According to rVV10, Lu3H3I2ClBr3 in Cm has a calculated energy gap of 3.26 eV.
At the AM05 level, Zr2CdC in P63/mmc shows a near-Fermi-level density of states (DOS, window half-width ≈ 0.2 eV) of 0.697 states/eV per atom.
According to MACE-MPA-0 (machine-learned potential), ordered Ga0.4Sc0.6N in R3m (remark: without LO-TO splitting) has a maximum zone-center phonon frequency (no LO-TO splitting) of 640 cm⁻¹.
According to r2SCAN, SrAlGaTe4 in I222 (remark: doubtful) has a directional harmonic mean hole mass ⟨1/mh*⟩⁻¹ of 0.327 m_e.